Simulation summary

Ba3BiIr2O9 (C2/c) | DFT (r2SCAN) | largest atomic magnetic moment 0.19 μ_B | μ_0M 0.00 T | energy of the lowest non-ferromagnetic order relative to the ferromagnetic state -1 meV per magnetic atom
Al2ZrS5 (I-4) | r²SCAN+rVV10 | volume per atom 20.3 A^3/atom
tetragonal CaRu2As2 (I4/mmm) | DFT (r2SCAN) | elastic shear modulus 59 GPa | Young's modulus (Y) 148 GPa
orthorhombic HfNb2Fe6Sn3 (Immm) | DFT (r2SCAN) | largest atomic magnetic moment 2.14 μ_B | μ_0M 0.00 T | magnitude of the spin polarisation P at the Fermi energy 0.00 % | energy of the lowest non-ferromagnetic order relative to the ferromagnetic state -150 meV per magnetic atom
trigonal TiFeZn (P3m1) | DFT (r2SCAN) | largest atomic magnetic moment 2.67 μ_B | μ_0M 0.31 T | magnitude of the spin polarisation P at the Fermi energy 22 %
triclinic Ba2PdMoTe4 (P-1) | DFT (r2SCAN) | net magnetization 0.00 μB/atom
tetragonal Mn2ZrO6 (P42/mnm) | DFT (r2SCAN) | heat of formation -2.49 eV per atom
tetragonal Sr2AuGaS4 (P42/mmc), without spin polarization | DFT (r2SCAN) | heat of formation -1.49 eV per atom
Ca3Ru (R-3m) | DFT (r2SCAN) | largest atomic magnetic moment 0.09 μ_B | μ_0M 0.00 T | magnitude of the spin polarisation P at the Fermi energy 0.00 %
monoclinic Ag2BeF6 (P2/c) | DFT (r2SCAN) | elastic shear modulus 24 GPa | Young's modulus (Y) 62 GPa
trigonal Al2SiC2 (P3m1), without spin polarization | DFT (r2SCAN) | volume per atom 12.0 A^3/atom
monoclinic GaTi4SbO12 (P2/m), (101) surface | DFT (r2SCAN) | surface formation energy 0.74 J/m^2